Calculated properties

Within SevenNet-0+D3(BJ) (machine-learned potential), a sheet of CuSbPCl in P3m1 (2 layers) is found to have a cleavage energy of 0.62 J m⁻².
Within GGA-PBE, hexagonal MoSeTe in #186 is found to have a calculated lowest direct bandgap of 1.284 eV.
Indium substituting for cadmium (site 2 of 3) in monoclinic Zn2Cd3S5 in #8 (sublattice concentration 1/9) was studied in GGA-PBE, where its calculated largest eigenvalue gap in the neighborhood of the Fermi level equals 1.118 eV and its calculated E_LUMO − E_HOMO equals 0.000 eV.
A neutral silicon vacancy in tetragonal Ni3Si (trinickel silicide) in #123 (biaxial ε∥ = +2% on (001), 32 atoms/cell) was studied in GGA-PBEsol, where its total spin magnetic moment of the cell equals 0.484 Bohr magnetons and its largest single-site spin moment (m_max) equals 0.024 Bohr magnetons.
Within PET-MAD-S 1.6 (machine-learned potential), rhombohedral SnBeAs2 in #160 is found to have a Hill-averaged shear modulus GH of 40.25 GPa, a Young's modulus (Voigt–Reuss–Hill average) of 99.31 GPa, an elastic constant C11 of 123.0 GPa, an elastic constant C12 of 33.39 GPa, an elastic constant C13 of 28.83 GPa and an elastic constant C33 of 131.4 GPa.
Within PBEsol+D3, arsenic substituting for sulfur in sphalerite (zinc(II) sulfide) (sublattice concentration 1/16) is found to have a calculated largest eigenvalue gap in the neighborhood of the Fermi level of 2.061 eV and a calculated E_LUMO − E_HOMO of 0.000 eV. In the lab, undoped ZnS (sphalerite, F-43m) shows a band gap of 3.6 eV.
A 2D slab of monoclinic AlSe (aluminium monoselenide) in #12 (1 layer thick) was studied in LDA, where its mh* (harmonic average over directions) equals 0.768 m₀.
Neutral interstitial nitrogen in orthorhombic MoW in #67 (W-rich limit, 36-atom supercell under -1.6% (001) biaxial strain ({110} of the parent cubic lattice)) was studied in r²SCAN (remark: doubtful: it includes the strain energy of another functional's geometry), where its E_f equals 1.50 eV.
cubic Cd4SeS3 in #215 was studied in Stillinger-Weber (force field), where its average volume per atom equals 25.5 Å³ per atom.
A (010) slab of orthorhombic PtRhO4 in #65 (6.5 Å thick film) was studied in GGA-PBE, where its calculated bandgap energy equals 0.00 eV.
Vanadium substituting for tantalum in trigonal NbTaTiC3 in #156 (sublattice concentration 1/4) was studied in LDA, where its cell length a equals 3.077 angstrom, its c equals 7.522 angstrom, its average bond length at the dopant site (6 nearest neighbors) equals 2.138 angstrom and its relative change in volume per atom equals -1.600 %.
Within vdW-DF-cx, a (110) slab of monoclinic AgPS3 in #12 (22.6 Å thick film) (remark: doubtful: it includes the strain energy of another functional's geometry) is found to have a surface energy of 0.20 J m⁻².
Within GGA-PBE, trigonal Cd2MgS2Se in #156 is found to have a calculated bandgap energy of 1.40 eV.
A neutral tantalum vacancy in orthorhombic Ta2SiGe in #44 (32 atoms/cell) was studied in GGA-PBE, where its mean outward relaxation of the nearest neighbours around the defect equals -0.077 angstrom and its maximum change in position of a host atom equals 0.249 angstrom.
A neutral aluminum vacancy (next to 2 Cl and 4 Se) in orthorhombic Al2Se2ClBr in #25 (-1.2% biaxial strain in the (001) plane of the ordered structure, 24-atom supercell) was studied in r2SCAN+D3(BJ), where its total spin magnetic moment of the cell equals 1 Bohr magnetons and its largest single-site spin moment (m_max) equals 0.197 Bohr magnetons.
Within r2SCAN0, aluminum substituting for silicon (site 3 of 3) in monoclinic SiO2 (silicon dioxide) in #5 (sublattice concentration 1/8) is found to have a calculated largest eigenvalue gap in the neighborhood of the Fermi level of 6.764 eV, a calculated E_LUMO − E_HOMO of 1.154 eV, a total spin magnetic moment of the cell of 1 Bohr magnetons and a largest single-site spin moment (m_max) of 0.205 Bohr magnetons. When undoped SiO2 (phase not stated) is measured, the band gap is 9.0 eV (indirect).
Within GGA-PBEsol, monoclinic Ga5InP3SbAs2 in #6 is found to have a mean nearest-neighbour (NN) distance of arsenic for a coordination number of 4 of 2.483 angstrom and a mean nearest-neighbour (NN) distance of antimony for a coordination number of 4 of 2.586 angstrom.
A neutral germanium vacancy in rhombohedral Pt2Ti2GeSi in #160 (24-site supercell, all Δμ = 0 relative to the elemental phases) was studied in r²SCAN, where its E_f equals 3.92 eV.
A (10-11) slab of trigonal PtAs2 (platinum diarsenide) in #164 (10.5 Å thick film) was studied in GGA-PBE, where its surface energy equals 0.48 J m⁻².
A sheet of WMoS3Te in Pm (1 layer) was studied in rev-vdW-DF2 (remark: doubtful), where its CBM depth below vacuum equals 4.56 eV.
monoclinic PbGeSe2 in #11 was studied in rVV10, where its highest zone-center phonon frequency of the computed cell equals 146.4 cm-1.
Within GGA-PBEsol, Sc2In2AlN5 in C2/m is found to have a formation energy from the elements of -0.96 eV atom⁻¹.
Within r²SCAN, ScLaBiFeO6 in R3 (remark: not the ground state) is found to have an incompressibility of 125 GPa.
Within PET-MAD-S 1.6+D3(BJ) (machine-learned potential), a 2D slab of rhombohedral B4N3P in #166 (5 layers thick) is found to have a cleavage energy of 0.29 J m⁻².